Q: What does LAK on r2SCAN geometries give for an O vacancy (charge +1; the missing O was bonded to 1 In and 3 Zn; nearest metals In at 1.6 Å, Zn at 1.9 Å, Zn at 2.3 Å, Zn at 2.4 Å and Ga at 3.6 Å) in InGaZnO4 quenched into the amorphous state at 270 K ps⁻¹ (remark: not checked against measurements; a learned potential made the glass; this form is never the stable one in HSE06)?
A: The rms width of the whole ESR spectrum from In, Ga and H hyperfine coupling is 216.3 mT, the overall ESR hyperfine broadening from In, Ga and H nuclei (standard deviation σ, single dominant nucleus excluded) is 3.2 mT and the effective fraction of the ~170-atom cell over which the spin is delocalised (participation ratio) is 0.056.